Calculated properties

a collision-limit estimate on CCSD(T)//PBE0-D3(BJ) run on the gas-phase reaction MoCl5(AsH3) → MoCl5 + AsH3 (remark: not checked against measurements) finished: log10 of the upper limit to the high-pressure-limit rate constant (s⁻¹) at 200 °C = 12.2